Calculated properties

At the r2SCAN+rVV10 level, an orthorhombic AuSn$_{4}$(110)/chalcopyrite AgInTe$_{2}$(001) junction, coincidence cell 2 (remark: this method failed a lab check: work of separation) shows a work of separation of 0.876 J m⁻².

At the r2SCAN+rVV10 with HSE06 band edges level, the interface between Rh(001) and corundum-structured Al$_{2}$O$_{3}$(01−12) shows an n-type Schottky barrier height of 4.47 eV.

At the r2SCAN+rVV10 level, Nb(110)/HfS$_{2}$ monolayer (remark: the sheet didn't stay whole) shows a W$_{ad}$ (unrelaxed) of 2.54 J m⁻², a vertical distance between the monolayer and the surface of 1.98 Å, a WF of the contact of 4.70 eV and a sheet-induced vacuum level shift of 0.334 eV.

According to r2SCAN+rVV10, a fcc Ni(110)/cubic CsCl(110) junction (remark: this method failed a lab check: work of separation) has a work of separation of 0.616 J m⁻².

According to r2SCAN+rVV10, a zircon-type ZrSiO$_{4}$(100)/zinc-blende AlSb(110) junction has a work of separation of 1.24 J m⁻², a shortest film–substrate distance of 1.82 Å and an interface dipole potential of -0.652 eV.

According to r2SCAN+rVV10, a rhombohedral Ba$_{2}$NF(10-14)/cubic Ar(100) junction has a work of separation of 0.129 J m⁻², a shortest film–substrate distance of 3.45 Å and an interface dipole potential of 0.364 eV.

According to HSE06 + SOC, the Hg$_{x}$Zn$_{1-x}$Te (x = 0.5)–MgTe heterointerface, (110) orientation, at the in-plane lattice constant of MgTe has a conduction band offset ΔE$_{c}$ (positive if lower in Hg$_{0.5}$Zn$_{0.5}$Te) of 1.49 eV, a valence band offset ΔE$_{v}$ (positive if lower in MgTe) of 0.995 eV, a calculated band gap E$_{g}$ of Hg$_{0.5}$Zn$_{0.5}$Te of 0.523 eV and a calculated band gap E$_{g}$ of MgTe of 3.01 eV.

According to r2SCAN+rVV10, Cmcm Pd3S(001) on Fm-3m YB12(110) has a work of separation of 3.16 J m⁻², a shortest film–substrate distance of 2.16 Å and a ΔΦ (Pd$_{3}$S relative to YB$_{12}$) of 1.08 eV.